Simulation summary

Crystal & Case & Theory & Remark & Vertical optical emission energy, defect to valence band, charge -4 before capture [eV] \\
\hline
monoclinic hafnium oxide & Ru_Hf, M_tot = 1 μ_B at q = -3, M_tot = 0 μ_B at q = -4, metastable state at q = -3 & HISS & one charge is never the lowest (negative U); a lower electronic state was found; the host also self-traps holes; such values missed their lab check & 3.79 \\